DFT results

Calculations on the reaction Mo(CO)6 → MoC6O6(NH2)* (in which the surface's Si-N bond parts, with what it took from the surface in brackets) at a full inhibitor layer of 1,2,4-triazole (bound by triazole + NH2* → C2H2N3* + NH3; 3.4 per nm²) on amorphous Si3N4 with 4.3 NH2 and 4.3 NH per nm² (1.16 nm² cell) with ωB97M-V//r2SCAN+rVV10 (remark: not checked against measurements; its edge-sharing tetrahedra may be unusually reactive; one patch of a glass that a learned potential made; the slab has a lower form) yield a ΔE_TS (vs. separated reactants) of 1.41 eV, an activation barrier relative to the adsorbed state of 2.16 eV, a shift of the transition-state energy by the inhibitor, inhibited less uninhibited surface, each at its best site of 0.25 eV and an energy change of reaction from isolated reactants to adsorbed products of -0.24 eV.
Calculations on the reaction [C8H19O3P]* + Mo(CO)6 → [C8H19O3P]Mo(CO)5* + CO at a full inhibitor layer of octylphosphonic acid (bound by OctPO3H2 → PC8H18O3* + ½ H2; 5.4 per nm²) on bare tungsten(110) (lateral cell area: 1.48 nm²) with optB88-vdW//r2SCAN+rVV10 (remark: not checked against measurements; from a constrained structure, not a true saddle) yield a ΔE_TS (vs. separated reactants) of 6.34 eV and an activation barrier relative to the adsorbed state of 7.06 eV.
Calculations on the reaction O-H* + MoCl5 → O-MoCl4* + HCl at a full inhibitor layer of trimethoxy(propyl)silane (bound by Si(nPr)(OMe)3 + H* → SiC5H13O2* + CH4O; 2.8 per nm²) on amorphous SiO₂ with 4.1 OH/nm² (lateral cell area: 1.45 nm²) with HSE06-D3(BJ)//r2SCAN+rVV10 (remark: not checked against measurements; a higher saddle may lie on the way; one patch of a glass that a learned potential made; the slab has a lower form) yield a ΔE_TS (vs. separated reactants) of 2.54 eV, an activation barrier relative to the adsorbed state of 3.16 eV and a shift of the transition-state energy by the inhibitor, inhibited less uninhibited surface, each at its best site of 3.05 eV.
With rev-vdW-DF2//r2SCAN+rVV10, we obtain for the reaction [C4H10O3P]H* + HfI4 → [C4H10O3P]HfI3* + HI at a full inhibitor layer of butylphosphonic acid (bound by BuPO3H2 → PC4H10O3* + ½ H2; 5.7 per nm²) on bare ruthenium(0001) (lateral cell area: 1.57 nm²) (remark: not checked against measurements; from a constrained structure, not a true saddle; the reference layer relaxed to a lower form) a ΔE_TS (vs. separated reactants) of 3.62 eV and an activation barrier relative to the adsorbed state of 4.12 eV.